Rh(111) carrying one adatom, reaction Rh* + 2 HCOOH(g) → Rh(HCOO)2(g) + H2(g) at the added Rh atom (originally bonded to 3 Rh), 1.55 nm² cell by RPBE//r2SCAN+rVV10 (remark: not checked against measurements; its electronic state is in doubt; r2SCAN+rVV10's magnetism here may be an artefact) -> overall reaction energy per atom removed 1.48 eV
w-AlN:Y with Y at 16.7% of cation sites, located in every other (0001) cation plane, stress-free, Al40Y8N48 cell, single domain by r2SCAN (remark: not checked against measurements) -> stiffness matrix element C11 313 GPa, stiffness matrix element C12 131 GPa, stiffness matrix element C13 115 GPa, stiffness matrix element C33 301 GPa, stiffness matrix element C44 89 GPa
detachment of CF3C(O)CC(CF3)O from the Ru adatom of Ru(CF3C(O)CC(CF3)O)* on Ru(0001), with CF3C(O)CC(CF3)O remaining on the surface by harmonic transition-state theory on rev-vdW-DF2 (remark: this method missed its lab check on barriers; the saddle has no imaginary mode on a rigid slab) -> lg(k_fwd/s⁻¹) at 200 °C 6.8, lg(k_fwd/s⁻¹) at 300 °C 7.9, lg(k_fwd/s⁻¹) at 400 °C 8.7, log10 of the reverse rate coefficient in s⁻¹ per surface site at 300 °C, for unit coverages of the reacting species 8.2
anatase TiO2 with 1 Sn for Ti in 8 formula units, (001) film at -2% biaxial strain, space group P-42m by PBEsol (remark: not checked against measurements) -> lowest zone-centre optical mode frequency (24-atom cell, LO–TO splitting neglected) 32 cm^-1, highest optical phonon frequency at q = 0 (24-atom cell, no non-analytical correction) 837 cm^-1
gas-phase reaction Sn(NMe2)3(OiPr) → Sn(NMe2)2(OiPr) + NMe2 by r2SCAN-D4//PBE0-D3(BJ) (remark: not checked against measurements) -> bond dissociation enthalpy (BDE) at 298 K 185.7 kJ/mol
bcc Mo(110) / 7.2 O atoms per nm² / hcp Ru(0001) junction, listed from the bottom up, matched at 14:15 surface cells, strained by up to 1.4%, each crystal's close-packed rows turned from the last one's by 11° by RPBE (remark: the same calculation in r2SCAN missed its lab check; an idealized interface) -> interface-stack work of separation, weakest plane 1.95 J/m²
amorphous HfO2 film surface with an areal OH density of 6.7/nm², reaction [C4H4N]* + HfCp(NMe2)3 → NMe2* + [C4H4N]Hf(C5H5)(NMe2)2 (HfCp(NMe2)3 = (cyclopentadienyl)tris(dimethylamido)hafnium) at a full inhibitor layer of pyrrole (bound by pyrrole + OH* → C4H4N* + H2O; 3.3 per nm²), 1.19 nm² cell by rev-vdW-DF2//r2SCAN+rVV10 (remark: not checked against measurements; an unconfirmed saddle; one patch of a glass that a learned potential made) -> apparent barrier (transition state vs. separated reactants) 0.54 eV, activation energy E_a referenced to the adsorbed state 1.40 eV
coherent epitaxial Au film on Fe(100) by r2SCAN+rVV10 -> epitaxial strain vs. relaxed fcc (100) of the film material (tension > 0) -1.5 %